DFT results

Q: What does r²SCAN+rVV10 give for rhombohedral BiI₃?
A: The isochoric specific heat capacity (298 K) is 0.167 J/(g K).

Q: What does r2SCAN meta-GGA give for SrGeOS [Pbcm] (at 300 K)?
A: The 50% thermal conductivity accumulation frequency is 49 cm-1 and the 90% thermal conductivity accumulation frequency is 119 cm-1.